Calculated properties

[a dielectric-dependent hybrid with spin–orbit coupling] β-Al0.75In0.5Ga0.75O3/β-Al0.5In0.25Ga1.25O3 on β-Al0.5In0.25Ga1.25O3(010): electron barrier from the first layer into the second = 0.232 eV, theoretical first layer's gap = 4.963 eV, theoretical second layer's gap = 5.135 eV
[r2SCAN meta-GGA] FeSb/amorphous HfSiO4 gate stack (remark: a learned potential made the glass; this method failed a lab check: effective work function on HfO₂): effective work function = 4.802 eV